Calculated properties

r2SCAN predicts that a 2D form of WReSe₄ (both in-plane lattice constants changed by +2.4%) has a density of states within about 0.2 eV of the Fermi level of 0.314 states/eV per atom, an energy relative to the unstrained cell of 15.08 meV/atom and a mean in-plane stress, positive in tension of 3.064 N/m.
r2SCAN gives cubic RbAgF₃ in Pm-3m, cubic (initialized in the I4/mcm phase) an energy relative to the Pm-3m structure of -1.38 meV/atom, a Poisson's ratio (Hill average) of 0.363, a longitudinal speed of sound in a polycrystal of 4.373 km/s, a transverse speed of sound in a polycrystal of 2.029 km/s and an elastic Debye temperature of 267.5 K.